Task: estimate the HSE06@PBE result for the (110) facet of ordered Cs0.5K0.5F (space group #123) (slab thickness = 8.8 Å).
Answer: ionization potential 6.91 eV

Task: estimate the HSE06 result for the (010) facet of BiSeI (space group #62) (slab thickness = 8.4 Å).
Answer: ionization potential 6.40 eV
Experimentally, BiSeI (Pnma) has an ionisation energy of 6.3 eV (approximate; BiOI contamination observed on sample surface).

Q: What does BLYP give for the (010) facet of TiGeO4 (space group #65) (slab thickness = 9.8 Å)?
A: The ionization potential is 7.11 eV.

Q: What does HSE06 give for the (001) facet of rocksalt PbTe (slab thickness = 16.4 Å)?
A: The ionization potential is 4.94 eV.
Experiment gives PbTe (Fm-3m) an ionisation energy of 5 eV (photoemission threshold).

Q: What does r2SCAN give for a 2D sheet of AsSbBrCl2I3 (remark: doubtful)?
A: The ionization potential is 7.02 eV.

Q: What does PBE give for a (110) slab of Mg2Si (with a thickness of about 11 Å)?
A: The ionization potential is 3.96 eV.

Task: estimate the PBE0@PBE result for the (010) facet of monoclinic KO3Cl (slab thickness = 5.6 Å).
Answer: ionization potential 8.37 eV

Q: What does HSE06@PBE give for the (10-10) surface of 2H-SiC (space group P63mc) (16.0 Å film, hydrogen-capped)?
A: The ionization potential is 5.53 eV.

Task: estimate the HSE06 result for the (110) facet of ordered Sc0.5Al0.5N (space group #123) (slab thickness = 8.6 Å).
Answer: ionization potential 4.25 eV

Task: estimate the PBE+SOC result for the (100) surface of matlockite (PbFCl) (space group P4/nmm) (6.1 Å film).
Answer: ionization potential 6.44 eV

Q: What does LDA give for the (010) surface of Ga3As2Sb (space group Imm2) (12.6 Å film)?
A: The ionization potential is 4.75 eV.

Task: estimate the PBEsol+D3 result for a sheet of ZnGeCl6 (space group C2) (1 layer).
Answer: ionization potential 7.45 eV

Task: estimate the PBE result for the (11-20) facet of ordered Ga0.5Al0.5P (space group #156) (slab thickness = 7.8 Å).
Answer: ionization potential 5.70 eV

Task: estimate the optB86b-vdW result for a 2D sheet of ordered In0.5Ga0.5Se (space group #156) (layer count 2) (remark: doubtful).
Answer: ionization potential 5.88 eV

Task: estimate the PBE result for the (11-20) surface of LiNbS3 (space group R3c) (6.3 Å film).
Answer: ionization potential 6.11 eV

Task: estimate the PBE+D3(BJ) result for a 2D sheet of SiS2 (space group #14) (layer count 2).
Answer: ionization potential 6.45 eV

Q: What does PBEsol give for the (001) facet of rocksalt SrO (slab thickness = 7.8 Å)?
A: The ionization potential is 3.67 eV.

Q: What does PBE give for the (110) facet of ordered Sc0.6In0.4N (space group #139) (slab thickness = 9.1 Å)?
A: The ionization potential is 4.15 eV.

Q: What does r2SCAN give for a 2D sheet of PbSiCS (space group #160) (layer count 1) (remark: doubtful)?
A: The ionization potential is 4.54 eV.

Q: What does PBE give for the (001) facet of rocksalt RbCl (space group #225) (slab thickness = 9.8 Å)?
A: The ionization potential is 5.96 eV.

Q: What does optB88-vdW give for the (010) surface of MgZn2S3 (space group Cm) (5.7 Å film)?
A: The ionization potential is 5.86 eV.

Q: What does LDA give for the (11-20) surface of wurtzite HgSe (space group P63mc) (10.9 Å film)?
A: The ionization potential is 5.43 eV.
Experiment gives HgSe (F-43m) an ionisation energy of 5.8 eV (photoelectric threshold).

Task: estimate the HSE03 result for the (001) surface of HfZrO4 (space group P21/c) (10.7 Å film).
Answer: ionization potential 7.45 eV

Task: estimate the LDA result for the (001) facet of scheelite ThGeO4 (slab thickness = 5.7 Å).
Answer: ionization potential 6.92 eV

Task: estimate the LDA result for a sheet of HfSSe (space group C2/m) (2 layers).
Answer: ionization potential 5.87 eV

Task: estimate the PBE result for the (11-20) facet of ordered Si0.5Ge0.5 (space group #164) (9.9 Å thick hydrogen-passivated film).
Answer: ionization potential 4.59 eV

Task: estimate the PBEsol result for the (010) facet of NaCuO2 (space group #12) (slab thickness = 8.3 Å).
Answer: ionization potential 4.17 eV

Q: What does PBE give for a (11-20) slab of AlN (approximately 11 Å thick, with In on the outermost Al sites)?
A: The ionization potential is 5.05 eV.

Task: estimate the PBEsol result for the (11-20) surface of CdZnO2 (space group P3m1) (5.1 Å film).
Answer: ionization potential 5.85 eV

Task: estimate the HSE06@PBE result for the (11-20) surface of ferroelectric LiNbO3 (space group R3c) (7.8 Å film).
Answer: ionization potential 8.36 eV

Task: estimate the PBEsol result for the (11-20) surface of In5P3As2 (space group R3m) (8.4 Å film).
Answer: ionization potential 5.10 eV

Q: What does PBE give for the (100) facet of In3P2Sb (space group #119) (slab thickness = 4.3 Å)?
A: The ionization potential is 4.77 eV.